Computed values

ZnCd3Se2Te2 in Cm, No. 8 by rSCAN → computed bandgap 0.83 eV
MoSiO4 in Cmmm, (100) surface, 12.7 Å film by LDA → computed bandgap 0.00 eV
TiO2 in Pnma by PBE → computed bandgap 3.14 eV; vs lab value: TiO2 (anatase, I41/amd): band gap 3.2 eV (bulk)
HfTa3O8 (hafnium tantalum oxide) in Pmmm, No. 47 by PBE → computed bandgap 0.00 eV
Li2CuAlAs2 (lithium copper aluminum arsenide) in R3m, No. 160, (11-20) face, t_film = 4.1 Å by PBEsol → computed bandgap 1.13 eV
SrPb2Sn3O6 (strontium lead tin oxide), two-dimensional structure by r2SCAN → computed bandgap 2.14 eV
MoSnSeS3 in Pm, No. 6 by revPBE → computed bandgap 0.00 eV
TiSnSiO6 in P1 by PBEsol → computed bandgap 3.30 eV